Calculated properties

When monoclinic KMn3O6 in P21/m is calculated with r²SCAN, the maximum atomic magnetic moment μ_max is 3.18 μB, the μ_0M is 0.00 T and the energy advantage of parallel spin alignment over the best alternative arrangement is -44 meV per magnetic atom.

We ran r²SCAN on trigonal Rb3Pd2PtF9 in P-3m1 and found that its maximum atomic magnetic moment μ_max is 1.18 μB and its μ_0M is 0.00 T.

We ran r²SCAN on orthorhombic RbMnFeS3 in C2221 and found that its maximum atomic magnetic moment μ_max is 3.57 μB, its μ_0M is 0.00 T and its energy advantage of parallel spin alignment over the best alternative arrangement is -571 meV per magnetic atom.

When orthorhombic Eu2O2(CO3) in Cmcm is calculated with r²SCAN, the maximum atomic magnetic moment μ_max is 5.97 μB, the μ_0M is 1.36 T and the energy advantage of parallel spin alignment over the best alternative arrangement is 0.0 meV per magnetic atom.

When tetragonal Rb2NbCl6 in I4/mmm is calculated with r²SCAN+rVV10 (remark: the magnetic order is undecided), the maximum atomic magnetic moment μ_max is 0.62 μB and the μ_0M is 0.00 T.

We ran r²SCAN+U+rVV10 on KCoCl3 in Pnma and found that its maximum atomic magnetic moment μ_max is 2.65 μB, its μ_0M is 0.00 T and its energy advantage of parallel spin alignment over the best alternative arrangement is -63 meV per magnetic atom.

When orthorhombic K2MnO3 in Cmcm is calculated with r²SCAN+U, the maximum atomic magnetic moment μ_max is 2.60 μB, the μ_0M is 0.00 T and the energy advantage of parallel spin alignment over the best alternative arrangement is -90 meV per magnetic atom.

When monoclinic KMnCl2F2 in C2/m is calculated with r²SCAN, the maximum atomic magnetic moment μ_max is 3.15 μB, the μ_0M is 0.00 T and the energy advantage of parallel spin alignment over the best alternative arrangement is -5 meV per magnetic atom.

When tetragonal Co2RhPt2 in I4/mmm is calculated with r²SCAN, the maximum atomic magnetic moment μ_max is 2.28 μB, the μ_0M is 1.03 T, the magnitude of the spin polarisation of the Fermi-level density of states is 52 % and the energy advantage of parallel spin alignment over the best alternative arrangement is 17 meV per magnetic atom.

When tetragonal Ba3NiO5 in I4/mcm is calculated with r²SCAN+U, the maximum atomic magnetic moment μ_max is 1.92 μB, the μ_0M is 0.30 T, the magnitude of the spin polarisation of the Fermi-level density of states is 100 % and the energy advantage of parallel spin alignment over the best alternative arrangement is 23 meV per magnetic atom.

When rhombohedral Rb3Mo2Br9 in R3m is calculated with r²SCAN+U+rVV10, the maximum atomic magnetic moment μ_max is 2.22 μB, the μ_0M is 0.00 T and the energy advantage of parallel spin alignment over the best alternative arrangement is -38 meV per magnetic atom.

When trigonal Th2UO6 in P-3m1 is calculated with r²SCAN+U (remark: the magnetic order is undecided), the maximum atomic magnetic moment μ_max is 1.74 μB, the μ_0M is 0.18 T and the energy advantage of parallel spin alignment over the best alternative arrangement is 0.0 meV per magnetic atom.